Computed values

At the r2SCAN+rVV10 level, LiMnSb (P4/nmm) shows a volume of 21.5 Å^3/atom.
At the DFT (r2SCAN) level, Be(BF4)2 (I-42d) shows a magnetic moment of 0.00 Bohr magnetons per atom.
According to DFT (r2SCAN), Rb₂CuTaSe₄ (Fddd) has a density of 4.82 g/cm³ and an energy above the convex hull of competing phases of 8 meV atom⁻¹.
According to DFT (r2SCAN), Li6SiS4I2 (P21) has a density of 2.65 g/cm³, an energy above the convex hull of competing phases of 48 meV atom⁻¹ and a cohesive energy of 3.50 eV/atom.
According to DFT (r2SCAN), CsHfF₅ (Pnma) has a volume of 19.4 Å^3/atom.
At the r2SCAN+U level, Ca₂SnVO₆ (P2₁/c) shows a calculated smallest valence-to-conduction band separation at the same k-point of 1.27 eV.
According to DFT (r2SCAN), LiOsO3 (C2/m) has a volume of 11.3 Å^3/atom.
At the r2SCAN+rVV10 level, MnIrAs (P6̄2m) shows a magnetic moment of 0.00 Bohr magnetons per atom.